DFT results

With r2SCAN+rVV10, we obtain for antipolar orthorhombic (Pbca) Hf0.5Zr0.5O2 with Y on 12.5% of the cation sites and compensating vacancies on 3.12% of the O sites (stress-free, one quasi-random Hf14Zr14Y4O62 cell) an effective coordination number of O of 3.4 and a mean bond length of O of 2.144 Å.
With PBEsol, we obtain for LaNi₂Si in R3̄m (remark: not checked against measurements) a ballistic conductance per area (across the (0001) plane) of 0.421 ×10¹⁵ S/m², a ballistic conductance per area (across the (10-10) plane) of 0.794 ×10¹⁵ S/m², a ballistic conductance per area (across the (11-20) plane) of 0.775 ×10¹⁵ S/m², a ballistic conductance per area (across the (10-11) plane) of 0.795 ×10¹⁵ S/m² and a ballistic conductance per area (mean over all planes) of 0.694 ×10¹⁵ S/m².
With harmonic transition-state theory on optB88-vdW//rev-vdW-DF2, we obtain for cyclo[C(CHC)CHCHCHCHCH]* + O* → cyclo[C(CHC)CHCCHCHCH]* + OH* on Ru(0001) (remark: the same calculation in rev-vdW-DF2 missed its lab check on barriers) a log10 of the forward rate constant in s⁻¹ (200 °C, per site at unit coverages) of -5.2, a log10 of the forward rate constant in s⁻¹ (300 °C, per site at unit coverages) of -2.0, a log10 of the forward rate constant in s⁻¹ (400 °C, per site at unit coverages) of 0.3 and a log10 of the backward rate constant in s⁻¹ (300 °C, per site at unit coverages) of 6.7.
With r2SCAN on PBEsol geometries, we obtain for randomly placed C atoms on N sites in TiN in Fm-3m (12.0 per 100 lattice sites, or 24% of the N sites) a rough share of the projected density of states at the Fermi level (on Ti) of 89 %, a rough share of the projected density of states at the Fermi level (on N) of 9 % and a rough share of the projected density of states at the Fermi level (on C) of 2 %.
Calculations on the gas-phase reaction LaCl2I → LaCl2 + I with CCSD(T)//PBE0-D3(BJ) (remark: not checked against measurements) yield a bond dissociation enthalpy at 298 K of 373.5 kJ/mol.
Calculations on Ga on a lattice site (GaSi) in Si-I (q = -1, defect density 1×10²⁰ cm⁻³, RTA at 300 K, without phonon-carrier scattering) with r2SCAN + T-matrix and Boltzmann transport (remark: this method missed its lab check on dopants that give free carriers) yield a phonon frequency (below which 50% of the heat is carried) of 1.7 THz and a phonon mean free path (below which 50% of the heat is carried) of 1400 nm.
Calculations on the reaction Mo(CH3C(CH2)(CH3)N)* → Mo* + CH3C(CH2)(CH3)N* on Mo(111) with harmonic transition-state theory on r2SCAN+rVV10//rev-vdW-DF2 (remark: the same calculation in rev-vdW-DF2 missed its lab check on barriers) yield a log10 of the forward rate constant in s⁻¹ (200 °C) of 3.5, a log10 of the forward rate constant in s⁻¹ (300 °C) of 5.2, a log10 of the forward rate constant in s⁻¹ (400 °C) of 6.4 and a log10 of the backward rate constant in s⁻¹ (300 °C, per site at unit coverages) of 6.7.
Calculations on CrCp2 adsorbed on α-cristobalite SiO2(101) with 4.9 single silanols per nm² (coverage 0.61 × 10¹⁴ cm⁻², molecular state) with ωB97M-V//r2SCAN+rVV10 (remark: the same calculation in r2SCAN+rVV10 missed its lab check) yield an adsorption energy (negative if bound) of -0.78 eV.